Computed values

r2SCAN+rVV10 predicts that Mo(CO)6 adsorbed on a full inhibitor layer of benzenethiol (bound by PhSH → C6H5S* + ½ H2; 2.0 per nm²) on clean W(110) surface (supercell area of 1.48 nm²) has a shortest distance from the molecule's O to an inhibitor's H of 2.49 Å, a height of the precursor's Mo above the undisturbed layer's top heavy atom of 4.1 Å and a net Bader charge of the adsorbed molecule of -0.04 e. r2SCAN+rVV10 predicts that tricarbonyl(trimethylenemethane)ruthenium adsorbed on a full inhibitor layer of butanethiol (bound by BuSH → C4H9S* + H*; 4.4 per nm²), less one molecule per cell, on adsorbate-free (010) face of NiSi (Miller indices referred to the Pnma cell with b shortest) (supercell area of 1.13 nm²) (remark: a better pose may have been missed; the reference layer relaxed to a lower form; the slab has a lower form) has a shortest distance from the molecule's O to an inhibitor's H of 2.55 Å, a height of the precursor's Ru above the undisturbed layer's top heavy atom of 2.2 Å and a net Bader charge of the adsorbed molecule of -0.02 e.